Calculated properties

Formula, Symmetry, System, Method, Remark, Result
GaP (F-43m) with 6.25% of the Ga atoms replaced by Sn (1.5×10²¹ cm⁻³), -, "periodic array of neutral dopants, at the undoped r2SCAN lattice, no spin-orbit coupling", r2SCAN meta-GGA, not checked against measurements; the sampled k-points may miss some valleys, Fermi level relative to the conduction band minimum 0.294 eV
antipolar orthorhombic (Pbca) ZrO2 with Ho on 18.8% of the cation sites and compensating vacancies on 4.69% of the O sites, -, "stress-free, one quasi-random Zr26Ho6O61 cell", r²SCAN+rVV10, the antipolar phase is strongly distorted; a more distorted form of the stress-free antipolar phase is lower, mean net Bader charge of Ho 2.21 e; mean net Bader charge of Zr 2.68 e; mean net Bader charge of O -1.36 e
antiferrodistortive strontium titanium oxide, -, "scandium–scandium complex (Sc_Ti–Sc_Ti), charge 0", r2SCAN meta-GGA, -, q_Bader(O) for one atom 3.1 Å from the defect center -1.30 e; q_Bader(O) for one atom 3.6 Å from the defect center -0.75 e; q_Bader(O) for one atom 3.7 Å from the defect center -1.27 e; average net Bader charge of 2 oxygen atoms at a distance of 4.0 Å from the defect centre -1.31 e; q_Bader(Ti) for one atom 4.4 Å from the defect center 2.22 e; average net Bader charge of 2 strontium atoms at a distance of 4.8 Å from the defect centre 1.62 e
"dissociation of adsorbed Mo((CH3)3CN)2(N(CH3)2)2 into Mo((CH3)3CN)(N(CH3)2)2 and (CH3)3CN, both adsorbed, on molybdenum (321) precovered by 7.8 H atoms per square nanometre", -, 1.67 nm² cell, harmonic transition-state theory on rev-vdW-DF2, "this method missed its lab check on clean surfaces' barriers; may be too fast, as any rise to the separated fragments isn't counted", log10 of the rate constant of the forward reaction in s⁻¹ at 200 °C 11.1; log10 of the rate constant of the forward reaction in s⁻¹ at 300 °C 11.5; log10 of the rate constant of the forward reaction in s⁻¹ at 400 °C 11.7; log10 of the unblocked reaction probability per gas-surface encounter at 300 °C (no blocking by the layer) 0.0
Zr diffusion in bulk Ir, -, -, RPBE, the same calculation in r2SCAN missed its lab check, "vacancy-mediated migration barrier of substitutional Zr on Ir sites, as an Zr–vacancy pair 2.44 eV"
α-cristobalite SiO2(101) with a single-silanol density of 4.9 nm⁻², -, "band of the rock of CH3 bonded to N (mixed with the antisymmetric N-C stretch of CH3 bonded to N; the 4th highest in wavenumber of 4 such; one mode per cell) at the reacting site after the step O-H* + SiMe2(NMe2)2 → O-SiMe2(NMe2)* + HNMe2, 1.6 nm² cell", rev-vdW-DF2, not checked against measurements; the product may have lower forms, out-of-plane IR intensity per cell 1.7 km/mol
polar orthorhombic ZrO2 (space group 29) with cation-site La at 6.25% and compensating O vacancies on 1.56% of the O sublattice, -, "(111) film at +1% biaxial strain, one quasi-random Zr30La2O63 cell, uniform polarization reversal through the tetragonal structure", r²SCAN+rVV10, not checked against measurements; the tetragonal structure is distorted, "polarisation switching barrier 43.1 meV per formula unit; energy of the switched state relative to the initial state, with the dopant sites unchanged 37.0 meV per formula unit; Ps = ΔP/2 along the c axis 43.7 μC cm⁻²; Ps along the film normal 25.1 μC cm⁻²"
dysprosium(III) oxide (Dy2O3), Ia-3, cobalt in an interstitial position (Co_i), r2SCAN meta-GGA, a lower state may be missing; 4f moments left out, "local magnetic moment on the Co atom in charge state +2, within its PAW sphere 2.50 μB; local magnetic moment on the Co atom in charge state +1, within its PAW sphere 1.89 μB"
gas-phase dissociation Zr(NHMe)(NMe2)3⁺ → Zr(NHMe)(NMe2)2⁺ + NMe2, -, -, ωB97M-V//ωB97X-D3(BJ), not checked against measurements, dissociation energy D_0 2.18 eV
unpassivated clean InP(110) surface, -, "reaction CBr4(g) → CBr3* + Br* (dissociative adsorption; CBr3 goes to the P atom and Br to the In atom) at two bonded surface atoms (bare In and bare P), 1.47 nm² cell", r²SCAN+rVV10, not checked against measurements, reactant adsorption energy (negative if bound) -0.74 eV; E(product) − E(separated reactants) -2.67 eV
"4H-SiC(0001), with one OH on each top Si atom", -, "gain peak (mostly the O-H stretch of weakly hydrogen-bonded OH bonded to Si) in the infrared difference spectrum (after less before, reacting groups only, field normal to the surface, 20 cm-1 line width) of the step O-H* + Hf(NMe2)4 → O-Hf(NMe2)3* + HNMe2, 1.0 nm² cell", r²SCAN+rVV10, not checked against measurements; an idealized termination; the product may have lower forms, "increase in IIR per cell, reported as one line of the same peak amplitude 20 km/mol"
gaseous GeMe2Et, -, name: ethyldimethylgermanium, G0W0@ωB97X-D3(BJ)//ωB97X-D3(BJ), not checked against measurements, "binding energy of occupied level 7, counted from the highest, with levels of like energy grouped 13.8 eV; binding energy of occupied level 8, counted from the highest, with levels of like energy grouped 14.1 eV; binding energy of occupied level 9, counted from the highest, with levels of like energy grouped 14.5 eV; binding energy of occupied level 10, counted from the highest, with levels of like energy grouped 15.3 eV; binding energy of occupied level 11, counted from the highest, with levels of like energy grouped 15.6 eV; binding energy of occupied level 12, counted from the highest, with levels of like energy grouped 16.1 eV"
solid ScF3, Pm-3m, etch reaction ScF3(s) + CH3CN(g) → ScF3(CH3CN)(g), ωB97M-V//r²SCAN+rVV10, only r2SCAN+rVV10 has a lab check's verdict, energy of the overall reaction per atom removed 2.52 eV
non-crystalline Ga-Zn oxide of metal composition Ga:Zn = 1:1, -, "O atom (bonded to 2 Ga and 1 Zn at 1.81 to 1.97 Å), defect-free, quenched sample 3", r²SCAN with semicore states, such values missed their lab check; a learned potential made the glass, oxygen-17 quadrupolar coupling C_Q 5.44 MHz
gas-phase dissociative electron attachment e⁻ + CrO2H(NMe2) → CrO2(NMe2) + H⁻, -, -, CCSD(T)//ωB97X-D3(BJ), not checked against measurements; some of this molecule's thresholds have a large triples correction; spin-contaminated, 0 K thermochemical threshold energy 1.97 eV
polar orthorhombic (Pca21) ZrO2 with Sc on 6.25% of the cation sites and Mo on 3.12% of the cation sites, -, "stress-free, one quasi-random Zr29Sc2MoO64 cell, uniform polarization reversal with the polar and spacer layers swapping roles", HSE06 on r²SCAN+rVV10 geometries, the band's highest image may be no saddle; another path to the same state is lower, calculated band-gap energy (at the transition state) 3.78 eV
amorphous Al2O3 on amorphous InGaZnO4, -, O atom (bonded to 1 O at 1.49 Å and 2 Al at 1.88 to 1.89 Å; bonded to the added O; 3.0 Å into the amorphous Al2O3 from the interface) at interstitial O (charge 0; 2.3 Å into the amorphous Al2O3 from the interface) in a stack, HSE06 hybrid DFT, one small model of the interface; includes a wider rearrangement of the stack; atoms move off their sites, IAO atomic charge of oxygen in the electronic ground state -0.44 e
"monoclinic HfO2(-111), starting from the bare surface, with 2 Cl put in place of O at 5.3 per nm²", -, "recoil ejection of HfCl3 from the surface, kick along the outward normal to the group HfCl3 as a whole, which has 3 Hf-Cl bonds to the surface and whose Hf lies 1.59 Å below the highest atom, 1.31 nm² cell at 0 K", HSE06 on r²SCAN geometries, not checked against measurements, frozen-geometry removal energy E_rem of neutral HfCl3 6.36 eV
near-interface V_Si in the HfO2/SiO2/Si(001) gate stack, -, "7.2 Å into the Si from interface 1, the upper (001) face of Si against SiO2, at a site bonded to 4 Si, Fermi level at the VBM of Si, against Si", HISS, one site in one model; not checked against measurements, E^f (q = -2) 6.80 eV
single Sc atom on unsupported 1H-phase WSe2 monolayer with a pore left by removing one W and its full shell of six Se, -, "where it lands, in a periodic sheet of 74 atoms", r²SCAN+rVV10, -, "HOMO energy relative to the vacuum level on the atom's side -5.04 eV; bottom empty electronic level, measured from the vacuum level on the side where the atom sits -4.69 eV"
Ru, P63/mmc, "ordered alloy with Co on 1 of 16 Ru sites, neutral Ru15Co cell of symmetry P-6m2, in tension along [0001], other stresses relaxed", r2SCAN meta-GGA, -, magnetic moment per 16-atom cell at 9.3% tensile strain 0.60 μB; magnetic moment per 16-atom cell at 10% tensile strain 0.35 μB; magnetic moment per 16-atom cell at 12.5% tensile strain -0.41 μB
3R-molybdenum(IV) sulfide, R3m, "strontium on the molybdenum site (Sr_Mo), with the pure elements as reservoirs", HSE06 hybrid DFT, a hybrid suits this metal reservoir poorly; not checked against measurements, defect formation energy at mid-gap 4.27 eV; favored charge state for the Fermi level at the gap center -2 e; E_form at the VBM (q = 0) 4.87 eV; E_form at the VBM (q = -1) 4.93 eV; E_form at the VBM (q = -2) 5.57 eV
a Si dangling bond (backed by three O) with added CH3 near the interface of SiO2 on the polar faces of 4H-SiC, -, "4.6 Å into the amorphous SiO2 from interface 1, the Si face, (0001), of 4H-SiC against SiO2", HSE06 hybrid DFT, one site in one model, integrated spin density in charge state 0 0.00 μB
the aqueous cleavage of the Si-H bond of SiH3-H by acid hydrolysis with H3O⁺, -, "3 further explicit waters, etchant at 1 mol/L, direct path with no adduct", ωB97M-V/SMD//B3LYP-D4, "this method missed its lab check; the change with temperature is unreliable; probably too high, as the hydronium must stay beside the bond", largest free energy barrier at 80 °C measured from the reactants or any preceding minimum 139.9 kJ/mol; decadic logarithm of the Eyring–Polanyi rate per bond in s⁻¹ at 80 °C with etchant at 1 mol dm⁻³ -7.8; largest free energy barrier at 160 °C measured from the reactants or any preceding minimum 152.8 kJ/mol; decadic logarithm of the Eyring–Polanyi rate per bond in s⁻¹ at 160 °C with etchant at 1 mol dm⁻³ -5.5
amorphous Hf2Si2O5N2, -, "reaction Si-O + NH3 → Si-NH2 + H-O of one molecule with one Si-O bond, at one 1.59 Å bond picked as typical, with the attacked Si bonded to 4 O, and the leaving O to 1 Si and 1 Hf at an angle of 129° to the bond", r²SCAN on r²SCAN+rVV10 geometries, "barely checked against measurements; a learned potential made the glass; other bonds change too; probably about 0.2 eV too low, to judge by coupled cluster on molecules; the search is unsure in glasses with a metal; the highest of 2 saddles; includes the molecule's move from another atom, where it may react more easily; a higher saddle may lie on the way", reaction barrier measured from the molecule's most stable state beside the bond 1.67 eV
non-crystalline In-Ga oxide of metal composition In:Ga = 1:5, -, "O atom (bonded to 3 Ga; 3.82 Å from the defect) at an O vacancy holding one H (charge +1; as H on metal; the missing O was bonded to 3 Ga; nearest metals Ga at 1.8 Å, Ga at 1.9 Å, Ga at 2.2 Å, Ga at 3.6 Å and Ga at 3.8 Å)", r2SCAN meta-GGA, such values missed their lab check; a learned potential made the glass, oxygen-17 quadrupolar coupling C_Q 5.25 MHz; EFG asymmetry parameter η 0.54
non-crystalline In-Ga oxide of metal composition In:Ga = 3:1, -, "In atom (bonded to 6 O; 3.90 Å from the defect) at interstitial H (charge +1; as a hydroxyl; nearest metals In at 2.7 Å, In at 2.7 Å, In at 2.8 Å, Ga at 3.1 Å and In at 3.5 Å)", r2SCAN meta-GGA, "not checked against measurements; a learned potential made the glass; without the cell's charged background, about 0.2 eV higher per unit of positive charge; with the core hole its sign may differ", In 1s BE shift (initial state only) vs. mean In BE of the defect-free film -0.03 eV; initial-state ΔBE(In 1s) vs. the same atom without the defect 0.05 eV
c-indium sesquioxide, -, "nitrogen on the oxygen site (N_O), net spin 2 μB at charge +3 and 1 μB at charge +2", DD-r²SCAN, such values missed their lab check, vertical emission energy for radiative capture of an electron by the defect in charge state +3 0.28 eV; vertical electron photoionization energy of the defect in charge state +2 3.10 eV
restructured a-Si3N4 with NH2 and NH groups after adsorption of 5.2 HF molecules per nm², -, 1.16 nm² cell, r²SCAN+rVV10, "a rebuilt layer, which a real surface needn't reach; one patch of a glass that a learned potential made; the starting surface has a lower form", ΔE_vac vs. the unmodified surface (referenced to the potential deep in the slab) 0.41 eV
Os, P63/mmc, "free-standing 1.08 nm thick (0001) film, 5 atomic layers, with 7.7 O atoms/nm² adsorbed in an ordered layer on the top face", RPBE on rescaled r²SCAN geometries, not checked against measurements, "surface binding energy per adsorbed O atom with respect to ½ O2 (negative if favourable, not ZPE-corrected) -2.28 eV"
WC, P-6m2, "free-standing 1.28 nm thick (0001) film, 9 atomic layers, both faces W-terminated, with 6.8 F atoms/nm² adsorbed in an ordered layer on the top face", r2SCAN meta-GGA, -, F height above the topmost atom of the film 1.40 Å; shortest F–W adsorbate–substrate distance 2.21 Å; shortest F–C adsorbate–substrate distance 2.74 Å
TaI(ads) on TaSi2(10-12) with Si termination and a precoverage of 15.7 Si/nm², -, 1.53 nm² cell, rev-vdW-DF2, this method missed its lab check on clean surfaces; the surface itself rearranges; the layer rearranges into a lower form than its reference; the layer is metastable, formation energy w.r.t. Ta(s) + HI(g) + H2(g) -2.14 eV; adsorption energy difference from the bare surface (positive if weaker) -0.42 eV